Relaxed structures from a DFT study of interstitial O near the interface of SiO2 on Si(001) under 1.5% biaxial tension

They can include metastable forms and reference structures, such as a clean host or a free molecule. Learned potentials proposed many of the starting structures, and made any amorphous part.

A periodic cell (H6O70Si133), relaxed in r2SCAN:
209
Lattice="11.0519 0 0 0 11.0519 0 0.5807 0.1501 29.684" pbc="T T T"
O 2.879 8.297 0.15
O 8.47 2.72 0.248
Si 4.481 4.158 0.627
Si 1.72 7.195 0.596
Si 4.004 9.429 0.617
Si 1.339 1.254 0.685
Si 7.618 7.47 0.725
Si 9.32 9.21 0.688
Si 7.375 1.581 0.752
Si 9.591 3.792 0.835
Si 2.901 5.484 1.823
Si 8.472 5.576 1.935
Si 0.118 8.309 1.933
Si 5.711 8.31 1.881
Si 5.779 2.798 2.028
Si 8.445 10.97 2.023
Si 2.888 11.053 1.954
Si 0.082 2.615 2.128
Si 4.351 6.85 3.197
Si 4.317 1.381 3.287
Si 1.546 4.113 3.256
Si 9.888 6.866 3.326
Si 1.496 9.68 3.314
Si 9.806 1.224 3.432
Si 7.108 4.207 3.357
Si 6.979 9.686 3.353
Si 2.968 8.259 4.542
Si 8.442 2.706 4.647
Si 2.925 2.756 4.636
Si 0.205 5.478 4.65
Si 8.434 8.267 4.633
Si 5.679 5.543 4.675
Si 5.648 11.068 4.705
Si 0.152 10.976 4.767
Si 9.871 4.036 5.942
Si 1.642 6.873 5.917
Si 1.545 1.362 6.013
Si 7.052 1.385 6.041
Si 4.308 4.138 6.001
Si 7.08 6.908 6.027
Si 4.275 9.638 5.997
Si 9.795 9.597 6.062
Si 8.475 5.394 7.235
Si 0.262 8.219 7.25
Si 0.166 2.723 7.372
Si 5.674 2.779 7.371
Si 2.944 5.519 7.359
Si 5.676 8.302 7.382
Si 2.897 11.029 7.358
Si 8.418 11.035 7.4
Si 10.026 6.67 8.443
Si 4.227 1.436 8.68
Si 9.798 1.381 8.739
Si 1.554 4.119 8.697
Si 7.071 4.163 8.709
Si 4.289 6.926 8.733
Si 1.496 9.649 8.697
Si 6.891 9.819 8.767
O 8.972 7.689 9.129
Si 11.236 5.462 10.04
Si 5.536 0.137 10.086
Si 2.906 2.781 10.073
Si 8.41 2.78 10.086
Si 5.692 5.559 10.07
Si 2.881 8.316 10.069
Si 11.168 11.033 10.072
Si 8.159 8.529 10.243
Si 1.513 1.387 11.401
Si 6.955 1.463 11.441
Si 4.301 4.182 11.42
Si 9.796 4.177 11.424
Si 1.499 6.9 11.388
Si 4.206 9.763 11.427
Si 6.969 6.954 11.513
Si 9.742 9.728 11.466
Si 11.194 2.774 12.726
Si 11.101 8.229 12.712
Si 8.3 11.085 12.736
Si 2.923 5.565 12.755
Si 8.424 5.569 12.809
Si 5.577 8.386 12.751
Si 2.85 11.112 12.846
Si 5.629 2.854 12.872
Si 9.713 1.397 13.959
Si 1.412 9.597 14.015
Si 1.561 4.142 14.073
Si 4.268 7.026 14.101
Si 6.954 9.705 14.13
Si 7.053 4.253 14.227
Si 9.794 6.914 14.207
Si 4.246 1.463 14.252
Si 11.004 10.949 15.238
Si 8.492 2.763 15.422
Si 11.255 5.478 15.45
Si 2.802 8.321 15.42
Si 5.797 5.873 15.503
Si 8.362 8.351 15.484
Si 5.641 11.099 15.545
Si 3.064 3.06 15.601
O 1.04 0.922 15.923
Si 10.264 3.716 16.655
Si 4.237 4.732 16.717
Si 4.059 9.783 16.743
Si 9.502 9.936 16.745
Si 7.365 1.19 16.774
Si 1.782 6.664 16.762
Si 0.821 2.05 17.066
O 2.333 2.66 17.071
Si 6.992 7.258 17.062
O 3.022 5.708 17.282
O 8.444 11.095 17.276
H 3.17 10.704 17.508
O 5.059 4.07 17.963
H 9.9 4.102 18.035
O 10.112 9.139 18.049
O 6.833 2.062 18.053
O 1.013 7.296 18.056
Si 5.478 8.674 18.194
O 11.387 1.228 18.374
Si 6.38 3.485 18.685
O 7.617 4.551 18.671
O 9.631 6.576 18.75
Si 10.709 7.803 18.77
Si 8.058 6.119 18.918
O 6.098 9.96 19.033
O 4.908 7.638 19.346
Si 11.121 1.221 19.964
O 5.925 3.191 20.194
O 9.524 1.158 20.3
O 11.126 8.258 20.266
O 0.738 2.578 20.511
O 7.796 6.374 20.514
Si 5.796 10.538 20.523
O 4.843 0.79 20.57
O 0.714 10.899 20.562
O 3.343 2.901 20.818
Si 4.835 2.345 21.032
Si 4.687 7.791 20.95
O 1.741 4.986 21.102
O 7.214 10.991 21.132
Si 11.099 9.569 21.219
Si 1.878 3.362 21.343
O 3.156 7.351 21.254
O 5.042 9.338 21.334
Si 8.757 0.255 21.422
O 9.542 9.896 21.539
O 5.641 6.819 21.817
Si 2.433 6.124 22.032
Si 7.119 6.187 21.98
O 7.068 4.627 22.449
O 5.339 2.535 22.561
O 0.833 9.24 22.586
O 8.844 1.056 22.812
O 3.58 5.311 22.839
O 1.602 2.933 22.871
O 1.395 6.729 23.109
O 7.887 7.03 23.133
Si 6.309 3.535 23.395
H 2.053 3.387 23.591
Si 0.724 8.076 23.702
O 10.238 7.759 24.006
Si 8.221 1.251 24.28
O 7.312 2.599 24.258
O 5.403 4.387 24.433
Si 4.012 5.193 24.381
Si 8.776 7.302 24.459
O 7.363 10.96 24.669
O 2.799 4.326 25.036
O 4.178 6.662 25.023
O 1.439 8.557 25.057
O 9.48 1.49 25.27
O 8.89 5.901 25.286
O 8.168 8.508 25.379
O 5.638 8.893 25.429
H 2.905 10.594 25.428
Si 7.061 9.675 25.635
O 0.827 2.734 25.869
Si 4.715 7.733 26.119
Si 2.261 9.47 26.115
Si 2.107 3.62 26.318
Si 10.388 2.265 26.358
O 9.597 3.65 26.717
Si 9.167 5.224 26.733
O 3.422 8.495 26.75
O 3.238 2.683 26.99
O 5.464 4.158 27.117
O 7.046 10.318 27.132
O 5.575 6.856 27.198
O 1.239 10.08 27.226
O 1.685 4.814 27.31
O 5.46 1.441 27.434
O 10.382 6.071 27.431
O 10.637 1.166 27.541
O 7.781 5.357 27.556
Si 4.688 2.843 27.689
Si 6.188 5.463 27.783
Si 6.26 0.227 28.175
Si 11.296 10.886 28.225
Si 0.634 5.572 28.269
O 10.174 9.852 28.8
O 1.453 6.779 28.974
H 7.905 7.373 28.978
O 5.21 10.341 28.984
O 7.337 0.948 29.138
H 2.457 2.304 29.345
O 4.505 3.155 29.271
O 11.134 4.482 29.317
O 5.904 5.39 29.385
O 1.036 0.278 29.56

A periodic cell (H6O70Si133, charge +1, net moment 1 μB), relaxed in r2SCAN:
209
Lattice="11.0519 0 0 0 11.0519 0 0.5807 0.1501 29.684" pbc="T T T"
O 8.427 2.771 0.247
O 2.822 8.349 0.151
Si 4.424 4.202 0.613
Si 1.662 7.245 0.576
Si 3.951 9.482 0.601
Si 1.278 1.307 0.667
Si 7.329 1.632 0.734
Si 7.54 7.535 0.711
Si 9.248 9.273 0.671
Si 9.544 3.849 0.824
Si 2.84 5.533 1.826
Si 2.831 0.061 1.937
Si 8.413 5.647 1.916
Si 0.041 8.363 1.911
Si 5.637 8.362 1.894
Si 5.729 2.853 2.018
Si 8.397 11.039 2.038
Si 11.085 2.671 2.135
Si 4.263 6.906 3.21
Si 4.259 1.443 3.261
Si 1.482 4.176 3.269
Si 7.051 4.284 3.325
Si 9.829 6.922 3.321
Si 1.409 9.742 3.267
Si 6.922 9.742 3.343
Si 9.745 1.314 3.454
Si 2.816 8.306 4.534
Si 2.872 2.813 4.635
Si 8.375 8.324 4.634
Si 5.581 0.083 4.677
Si 8.393 2.848 4.663
Si 0.135 5.544 4.679
Si 5.623 5.601 4.674
Si 0.099 11.032 4.763
Si 4.137 9.711 5.897
Si 1.486 1.423 6.005
Si 6.986 1.493 5.973
Si 4.255 4.195 5.995
Si 9.797 4.172 6.029
Si 1.516 6.942 5.995
Si 7.012 6.975 6.022
Si 9.74 9.658 6.055
Si 5.505 8.373 7.24
Si 8.372 0.121 7.298
Si 2.843 11.082 7.344
Si 5.627 2.835 7.365
Si 11.171 2.782 7.389
Si 2.896 5.571 7.379
Si 8.411 5.563 7.375
Si 11.163 8.282 7.381
Si 6.778 9.911 8.477
Si 4.223 1.442 8.662
Si 9.792 1.383 8.735
Si 1.56 4.119 8.713
Si 7.057 4.162 8.72
Si 9.927 6.784 8.74
Si 4.301 6.95 8.723
Si 1.504 9.669 8.704
O 7.632 8.8 9.28
Si 5.559 0.123 10.036
Si 2.92 2.773 10.083
Si 8.422 2.777 10.094
Si 0.215 5.437 10.095
Si 5.71 5.552 10.083
Si 2.891 8.311 10.077
Si 11.19 11.029 10.08
Si 8.653 8.016 10.258
Si 1.573 1.338 11.409
Si 7.004 1.398 11.415
Si 4.349 4.139 11.422
Si 1.572 6.852 11.417
Si 4.291 9.708 11.4
Si 9.856 4.103 11.457
Si 7.125 6.79 11.543
Si 9.872 9.602 11.454
Si 5.706 8.318 12.693
Si 8.36 10.973 12.668
Si 11.257 2.704 12.751
Si 2.992 5.511 12.776
Si 11.207 8.173 12.773
Si 2.929 11.05 12.842
Si 5.688 2.792 12.867
Si 8.495 5.435 12.895
Si 9.772 1.28 13.924
Si 1.621 4.09 14.091
Si 4.382 6.969 14.074
Si 1.523 9.535 14.051
Si 7.029 9.642 14.114
Si 4.311 1.409 14.249
Si 9.861 6.849 14.232
Si 7.109 4.14 14.277
Si 11.074 10.876 15.244
Si 8.569 2.65 15.418
Si 2.914 8.248 15.425
Si 11.32 5.425 15.477
Si 5.872 5.81 15.515
Si 8.42 8.29 15.489
Si 5.718 11.046 15.53
Si 3.126 3.002 15.612
O 1.077 0.89 15.911
Si 10.318 3.653 16.654
Si 4.303 4.675 16.728
Si 4.139 9.74 16.731
Si 7.438 1.119 16.791
Si 1.856 6.609 16.785
Si 9.567 9.867 16.755
Si 0.875 1.999 17.077
O 2.394 2.595 17.075
Si 7.053 7.208 17.08
O 3.087 5.643 17.299
O 8.507 11.017 17.292
H 3.231 10.666 17.466
O 5.138 4.01 17.957
H 9.909 4.029 18.022
O 10.177 9.069 18.049
O 6.912 2.011 18.054
O 1.085 7.248 18.072
Si 5.533 8.645 18.205
O 0.381 1.172 18.375
Si 6.453 3.431 18.695
O 7.683 4.505 18.688
O 9.699 6.517 18.773
Si 10.776 7.746 18.791
Si 8.122 6.073 18.937
O 6.141 9.936 19.04
O 4.923 7.619 19.338
Si 11.157 1.192 19.967
O 5.984 3.139 20.196
O 9.557 1.139 20.296
O 11.177 8.225 20.283
O 0.774 2.556 20.493
O 7.826 6.357 20.518
Si 5.819 10.522 20.527
O 4.857 0.768 20.569
O 0.744 10.873 20.575
O 3.379 2.909 20.774
Si 4.693 7.776 20.943
Si 4.856 2.327 21.022
O 1.751 4.974 21.1
O 7.233 10.986 21.134
O 3.159 7.344 21.245
Si 11.121 9.545 21.227
Si 1.914 3.35 21.322
O 5.059 9.319 21.328
Si 8.781 0.238 21.416
O 9.556 9.871 21.517
O 5.646 6.796 21.798
Si 2.436 6.119 22.028
Si 7.127 6.179 21.977
O 7.073 4.622 22.448
O 5.33 2.536 22.558
O 0.827 9.229 22.611
O 8.869 1.036 22.808
O 1.661 2.9 22.849
O 3.587 5.313 22.835
O 1.399 6.721 23.11
O 7.874 7.041 23.129
Si 6.304 3.535 23.389
H 2.096 3.369 23.569
Si 0.714 8.055 23.716
O 10.229 7.728 24.018
O 7.315 2.597 24.24
Si 8.223 1.251 24.263
O 5.401 4.386 24.434
Si 4.015 5.203 24.377
Si 8.753 7.307 24.461
O 7.358 10.969 24.659
O 2.793 4.351 25.037
O 4.179 6.674 25.019
O 1.41 8.535 25.084
O 9.471 1.5 25.267
O 8.832 5.906 25.293
O 8.154 8.522 25.378
O 5.622 8.916 25.419
H 2.847 10.604 25.421
Si 7.047 9.691 25.625
O 0.799 2.774 25.85
Si 4.701 7.757 26.107
Si 2.229 9.473 26.12
Si 10.368 2.292 26.345
Si 2.08 3.652 26.306
O 9.567 3.666 26.723
Si 9.126 5.237 26.736
O 3.41 8.516 26.748
O 3.197 2.707 26.994
O 5.424 4.191 27.123
O 7.018 10.346 27.123
O 5.564 6.89 27.196
O 1.215 10.083 27.246
O 1.653 4.842 27.306
O 5.428 1.478 27.437
O 10.341 6.096 27.424
O 10.631 1.201 27.535
O 7.752 5.366 27.585
Si 4.647 2.875 27.685
Si 6.157 5.494 27.782
Si 6.231 0.258 28.159
Si 11.266 10.914 28.215
Si 0.599 5.607 28.251
O 10.117 9.905 28.792
O 1.413 6.822 28.955
H 7.817 7.438 28.967
O 5.179 10.377 28.978
O 7.306 0.977 29.135
H 2.374 2.366 29.324
O 4.452 3.189 29.272
O 11.104 4.534 29.325
O 5.849 5.435 29.385
O 0.988 0.307 29.569

A periodic cell (H6O70Si133, charge -2), relaxed in r2SCAN:
209
Lattice="11.0519 0 0 0 11.0519 0 0.5807 0.1501 29.684" pbc="T T T"
O 2.866 8.335 0.153
O 8.457 2.758 0.26
Si 1.706 7.235 0.621
Si 3.99 9.468 0.642
Si 1.329 1.306 0.719
Si 4.471 4.188 0.67
Si 7.585 7.532 0.745
Si 9.29 9.264 0.717
Si 7.364 1.625 0.793
Si 9.569 3.836 0.868
Si 2.883 5.52 1.853
Si 8.45 5.636 1.947
Si 0.093 8.356 1.939
Si 5.681 8.356 1.922
Si 2.885 0.049 1.971
Si 5.772 2.842 2.073
Si 8.432 11.024 2.072
Si 0.057 2.653 2.166
Si 4.299 6.903 3.243
Si 4.324 1.403 3.329
Si 1.527 4.149 3.297
Si 9.878 6.911 3.346
Si 1.47 9.725 3.303
Si 7.094 4.291 3.377
Si 6.957 9.735 3.389
Si 9.776 1.294 3.499
Si 2.894 8.319 4.575
Si 2.931 2.8 4.664
Si 8.386 2.791 4.694
Si 0.179 5.518 4.692
Si 5.664 5.62 4.703
Si 8.43 8.309 4.655
Si 0.168 11.025 4.771
Si 5.594 11.051 4.762
Si 1.568 1.388 6.042
Si 9.84 4.112 6.011
Si 4.302 4.209 6.026
Si 1.574 6.921 5.987
Si 6.996 1.397 6.072
Si 7.074 6.97 6.066
Si 4.309 9.525 6.06
Si 9.839 9.627 6.061
Si 8.55 0.093 7.311
Si 8.462 5.501 7.329
Si 2.943 11.016 7.33
Si 0.197 2.786 7.372
Si 5.641 2.803 7.372
Si 2.961 5.601 7.37
Si 0.178 8.248 7.361
Si 5.978 8.365 7.647
Si 6.425 10.642 8.027
Si 4.237 1.429 8.688
Si 9.858 1.424 8.727
Si 1.57 4.18 8.695
Si 7.048 4.169 8.71
Si 9.909 6.794 8.691
Si 4.358 6.977 8.733
Si 1.522 9.679 8.692
O 7.184 8.271 8.927
Si 8.376 7.972 9.987
Si 11.166 11.014 10.048
Si 5.573 0.148 10.105
Si 2.872 2.775 10.05
Si 8.412 2.773 10.066
Si 5.667 5.507 10.089
Si 11.238 5.465 10.063
Si 2.902 8.313 10.055
Si 9.658 9.593 11.242
Si 1.527 1.338 11.385
Si 6.976 1.445 11.443
Si 4.291 4.121 11.413
Si 9.829 4.118 11.426
Si 1.532 6.881 11.385
Si 4.271 9.719 11.403
Si 7.067 6.777 11.519
Si 11.068 8.202 12.628
Si 8.324 10.981 12.626
Si 11.223 2.707 12.716
Si 2.948 5.521 12.741
Si 5.671 8.311 12.674
Si 2.884 11.057 12.812
Si 5.638 2.815 12.867
Si 8.46 5.442 12.857
Si 9.729 1.293 13.892
Si 4.326 6.981 14.047
Si 1.401 9.555 13.954
Si 1.578 4.102 14.057
Si 6.984 9.656 14.081
Si 4.258 1.416 14.233
Si 9.814 6.873 14.175
Si 7.054 4.173 14.252
Si 11.015 10.891 15.215
Si 2.815 8.266 15.346
Si 8.503 2.656 15.374
Si 11.268 5.44 15.427
Si 5.819 5.827 15.498
Si 8.38 8.306 15.455
Si 5.665 11.047 15.506
Si 3.082 3.019 15.582
O 1.042 0.854 15.934
Si 10.261 3.658 16.596
Si 4.251 4.694 16.7
Si 1.801 6.623 16.728
Si 4.065 9.729 16.683
Si 9.508 9.887 16.721
Si 7.382 1.128 16.757
Si 0.828 2.017 17.036
Si 7.007 7.231 17.048
O 2.342 2.618 17.055
O 3.036 5.672 17.276
O 8.449 11.032 17.291
H 3.19 10.649 17.467
O 6.857 2.029 18.033
O 5.068 4.034 17.961
H 9.868 4.023 17.977
O 1.038 7.268 18.032
O 10.123 9.098 18.039
Si 5.476 8.644 18.159
O 11.402 1.236 18.379
Si 6.398 3.45 18.662
O 7.628 4.526 18.681
Si 10.731 7.766 18.744
O 9.657 6.533 18.754
Si 8.073 6.097 18.902
O 6.072 9.942 19.014
O 4.901 7.622 19.334
Si 11.13 1.211 19.958
O 5.949 3.151 20.178
O 11.147 8.229 20.247
O 9.532 1.15 20.3
O 0.746 2.553 20.548
O 7.813 6.365 20.508
Si 5.791 10.518 20.501
O 0.715 10.88 20.549
O 4.837 0.769 20.579
O 3.357 2.899 20.808
Si 4.688 7.776 20.932
Si 4.846 2.331 21.019
O 1.743 4.97 21.126
O 7.214 10.973 21.105
Si 11.099 9.544 21.191
O 3.158 7.339 21.256
O 5.045 9.32 21.327
Si 8.757 0.233 21.403
Si 1.896 3.346 21.355
O 9.539 9.87 21.505
O 5.644 6.804 21.8
Si 2.435 6.119 22.043
Si 7.127 6.185 21.967
O 7.073 4.626 22.441
O 5.341 2.535 22.551
O 0.821 9.23 22.57
O 8.841 1.02 22.803
O 1.652 2.914 22.889
O 3.583 5.316 22.855
O 1.391 6.73 23.114
O 7.879 7.033 23.131
Si 6.311 3.535 23.385
H 2.088 3.387 23.607
Si 0.714 8.079 23.7
O 10.227 7.763 24.001
O 7.324 2.598 24.234
Si 8.232 1.25 24.273
O 5.408 4.382 24.428
Si 4.023 5.202 24.397
Si 8.762 7.311 24.463
O 7.368 10.972 24.682
O 4.206 6.676 25.023
O 1.427 8.574 25.05
O 2.806 4.35 25.058
O 9.501 1.515 25.242
O 8.877 5.915 25.291
O 8.158 8.523 25.377
H 2.891 10.6 25.438
O 5.633 8.92 25.456
Si 7.06 9.697 25.663
O 0.831 2.766 25.873
Si 4.715 7.749 26.136
Si 2.241 9.479 26.127
Si 2.11 3.645 26.345
Si 10.39 2.287 26.355
O 9.585 3.666 26.701
Si 9.163 5.243 26.745
O 3.403 8.494 26.743
O 3.243 2.704 27.004
O 5.46 4.183 27.124
O 7.055 10.354 27.148
O 5.575 6.875 27.209
O 1.213 10.089 27.223
O 1.682 4.836 27.33
O 5.465 1.467 27.445
O 10.388 6.088 27.419
O 10.63 1.183 27.524
O 7.777 5.377 27.562
Si 4.691 2.868 27.716
Si 6.184 5.481 27.811
Si 6.259 0.255 28.208
Si 11.29 10.915 28.241
Si 0.628 5.599 28.294
O 10.158 9.906 28.818
O 1.448 6.809 28.98
H 7.874 7.441 28.992
O 5.202 10.357 28.982
O 7.328 0.984 29.166
O 4.511 3.185 29.288
O 11.105 4.51 29.322
H 2.434 2.381 29.39
O 5.896 5.412 29.4
O 1.062 0.335 29.535

A periodic cell (H6O70Si133, charge -2), relaxed in r2SCAN:
209
Lattice="11.0519 0 0 0 11.0519 0 0.5807 0.1501 29.684" pbc="T T T"
O 8.455 2.735 0.248
O 2.876 8.297 0.151
Si 1.72 7.201 0.636
Si 1.347 1.254 0.726
Si 4.486 4.162 0.669
Si 9.325 9.226 0.734
Si 3.997 9.426 0.653
Si 7.376 1.593 0.792
Si 7.623 7.489 0.778
Si 9.578 3.791 0.873
Si 2.893 5.48 1.843
Si 5.7 8.319 1.91
Si 8.476 5.584 1.964
Si 0.115 8.315 1.962
Si 2.891 11.047 1.982
Si 0.06 2.59 2.143
Si 5.784 2.805 2.062
Si 8.463 10.995 2.052
Si 4.331 6.849 3.228
Si 4.314 1.385 3.309
Si 1.536 4.077 3.253
Si 1.496 9.681 3.344
Si 7.11 4.219 3.393
Si 9.891 6.87 3.357
Si 7.001 9.695 3.352
Si 9.791 1.256 3.505
Si 2.909 2.75 4.639
Si 0.19 5.43 4.625
Si 2.938 8.242 4.561
Si 8.44 8.286 4.625
Si 5.682 0.026 4.671
Si 8.438 2.764 4.71
Si 5.664 5.542 4.684
Si 0.16 10.986 4.778
Si 1.59 6.802 5.905
Si 4.326 9.632 5.928
Si 1.537 1.369 6.042
Si 4.286 4.129 6.004
Si 9.851 4.115 6.04
Si 7.072 6.926 6.013
Si 7.045 1.395 6.051
Si 9.805 9.614 6.064
Si 0.182 8.123 7.212
Si 8.45 5.528 7.338
Si 5.68 8.303 7.341
Si 2.992 11.015 7.256
Si 0.148 2.741 7.404
Si 5.652 2.773 7.362
Si 2.923 5.503 7.352
Si 8.432 11.055 7.388
Si 1.704 9.435 8.426
Si 4.257 1.385 8.678
Si 1.524 4.145 8.718
Si 7.017 4.195 8.693
Si 4.312 6.901 8.699
Si 9.835 6.902 8.69
Si 7.015 9.703 8.723
Si 9.681 1.499 8.774
O 0.606 10.347 9.186
Si 5.614 0.055 10.037
Si 2.898 2.763 10.044
Si 11.181 5.513 10.038
Si 2.928 8.262 10.038
Si 8.427 8.306 9.999
Si 8.324 2.86 10.105
Si 5.674 5.549 10.061
Si 10.92 0.22 10.284
Si 6.925 1.453 11.431
Si 4.279 4.162 11.399
Si 9.788 4.194 11.43
Si 1.496 6.902 11.376
Si 7.059 6.953 11.397
Si 4.218 9.758 11.382
Si 1.508 1.455 11.454
Si 9.653 9.677 11.477
Si 11.181 2.815 12.746
Si 2.916 5.552 12.72
Si 11.103 8.246 12.684
Si 5.631 8.378 12.651
Si 8.237 11.052 12.721
Si 5.598 2.843 12.846
Si 8.419 5.578 12.784
Si 2.852 11.107 12.806
Si 9.704 1.362 13.912
Si 4.305 7.022 14.02
Si 1.419 9.6 13.989
Si 1.554 4.168 14.076
Si 6.906 9.7 14.125
Si 4.217 1.466 14.234
Si 7.044 4.243 14.186
Si 9.788 6.929 14.178
Si 10.996 10.937 15.199
Si 2.827 8.306 15.347
Si 8.48 2.741 15.357
Si 11.238 5.499 15.429
Si 8.345 8.357 15.446
Si 5.794 5.863 15.454
Si 5.606 11.1 15.529
Si 3.045 3.064 15.578
O 1.014 0.912 15.919
Si 10.238 3.717 16.599
Si 7.351 1.193 16.728
Si 4.229 4.739 16.675
Si 1.783 6.674 16.711
Si 4.042 9.763 16.717
Si 9.482 9.938 16.701
Si 0.795 2.063 17.032
Si 6.987 7.249 17.027
O 2.311 2.663 17.055
O 8.433 11.102 17.25
O 3.016 5.717 17.256
H 3.131 10.642 17.51
O 5.054 4.091 17.939
O 6.83 2.073 18.018
H 9.853 4.085 17.981
O 1.02 7.33 18.01
O 10.09 9.149 18.024
Si 5.473 8.66 18.16
O 11.368 1.267 18.368
Si 6.372 3.492 18.648
O 7.611 4.556 18.678
O 9.636 6.579 18.735
Si 10.708 7.814 18.721
Si 8.058 6.128 18.893
O 6.095 9.944 19.019
O 4.907 7.633 19.335
Si 11.107 1.236 19.949
O 5.911 3.186 20.16
O 11.133 8.262 20.226
O 9.513 1.171 20.305
O 0.726 2.577 20.535
O 7.809 6.382 20.504
Si 5.792 10.53 20.499
O 0.7 10.908 20.54
O 4.836 0.781 20.552
O 3.337 2.89 20.819
Si 4.692 7.787 20.934
Si 4.835 2.339 21.006
O 1.747 4.982 21.107
O 7.203 10.996 21.121
Si 11.09 9.567 21.179
Si 1.878 3.358 21.349
O 3.163 7.346 21.255
O 5.042 9.334 21.325
Si 8.748 0.249 21.41
O 9.529 9.885 21.499
O 5.647 6.818 21.808
Si 2.435 6.125 22.033
Si 7.129 6.19 21.965
O 7.069 4.628 22.436
O 5.348 2.53 22.534
O 0.816 9.242 22.554
O 8.846 1.02 22.816
O 1.612 2.939 22.883
O 3.572 5.316 22.855
O 1.38 6.735 23.091
O 7.889 7.024 23.134
Si 6.31 3.53 23.376
H 2.057 3.4 23.603
Si 0.716 8.088 23.682
O 10.231 7.777 24.002
O 7.318 2.593 24.233
Si 8.226 1.244 24.282
O 5.399 4.369 24.42
Si 4.015 5.189 24.394
Si 8.773 7.306 24.465
O 7.362 10.963 24.689
O 4.201 6.657 25.029
O 1.452 8.574 25.021
O 2.8 4.332 25.057
O 9.49 1.503 25.261
O 8.904 5.91 25.292
O 8.161 8.512 25.38
H 2.917 10.594 25.443
O 5.635 8.898 25.455
Si 7.058 9.682 25.665
O 0.834 2.739 25.883
Si 4.716 7.73 26.139
Si 2.254 9.469 26.114
Si 2.111 3.626 26.349
Si 10.391 2.268 26.369
O 9.595 3.655 26.71
Si 9.174 5.232 26.748
O 3.405 8.48 26.743
O 3.248 2.688 27.006
O 5.47 4.16 27.125
O 5.571 6.854 27.215
O 1.208 10.071 27.196
O 7.048 10.327 27.154
O 1.683 4.816 27.335
O 10.394 6.072 27.435
O 10.63 1.159 27.536
O 5.464 1.441 27.452
O 7.781 5.367 27.551
Si 4.698 2.846 27.716
Si 6.19 5.462 27.811
Si 6.258 0.229 28.217
Si 11.301 10.885 28.236
Si 0.633 5.575 28.308
O 10.189 9.864 28.832
O 1.455 6.78 28.999
H 7.909 7.381 29.028
O 5.205 10.335 29.002
O 7.332 0.955 29.17
O 4.521 3.164 29.288
O 11.112 4.483 29.334
H 2.478 2.348 29.43
O 5.913 5.386 29.404
O 1.103 0.292 29.515
